Simulation summary

RuWP₂ in P6₃/mmc, No. 194; PBEsol; elastic stiffness constant C33: 475.6 GPa; elastic stiffness constant C44: 170.0 GPa; Poisson's ratio νH in the Hill approximation: 0.320; longitudinal sound velocity vl (polycrystalline): 6.114 km/s; vt (polycrystal): 3.146 km/s; elastic-constant Debye temperature TD: 434.6 K
HfZr₂GeO₈ in P-42m, No. 111; PBEsol; minimum optical phonon frequency ω_min at the Γ point (imaginary modes negative): 125.0 cm⁻¹; ε∞ (isotropic average): 5.206; long-wavelength refractive index n∞ averaged over polarisation directions: 2.282; birefringence (ne − no): -0.010
Ta₃Cu₂ in I4/mmm, No. 139; BEEF-vdW; incompressibility: 174 GPa
Pd₂Ni in I4/mmm, No. 139, [001] axis strained by +3%, remaining dimensions unchanged; BLYP; magnetic moment per atom: 0.46 μ_B/atom
CuRh₃ in I4/mmm, No. 139; PET-OMAD-S (machine-learned potential); elastic stiffness constant C44: 146.3 GPa; Poisson's ratio νH in the Hill approximation: 0.299; longitudinal sound velocity vl (polycrystalline): 5.900 km/s; vt (polycrystal): 3.161 km/s; elastic-constant Debye temperature TD: 446.8 K
MgCd₂Zn₃Te₆ in Cm, No. 8; r2SCAN; electron band mass: 0.12 m0
KNa₂LaI₆ in R3, No. 146, (0001) plane strained biaxially by +1.5%; r²SCAN+D3(BJ); E_strain: 1.130 meV/atom; half-trace of the in-plane stress tensor (compression negative): 0.286 GPa
ZrSi₃C₄ in P-4m2, No. 115; GFN1-xTB (tight binding); computed band gap: 0.89 eV
Cs₃RbN₆I₂ in P4, No. 75; HSE06; computed band gap: 5.27 eV
Mg₄IrAuIn₂ in P-6m2, No. 187; HSE06; computed band gap: 0.00 eV
C2F6S in P21/m; rVV10 (remark: without LO-TO splitting); highest optical phonon frequency at Γ: 1728 cm⁻¹
TaMoRu₃Pt₃ in P-6m2, No. 187; OFR2; density of states within about 0.2 eV of the Fermi energy: 0.589 states/eV per atom
LiHfIrGe in F-43m; PET-MAD-S 1.6+D3(BJ) (machine-learned potential); incompressibility: 159 GPa
InGa₃P₂Sb₂ in P3m1, No. 156, (0001) plane strained biaxially by +3%; r²SCAN+SOC; computed band gap: 0.00 eV
ScZr₄Zn in Cmmm, No. 65; PBEsol; computed band gap: 0.00 eV
MgZn₃O₄ in Amm2, No. 38; LDA; cell volume per atom: 12.0 Å³/atom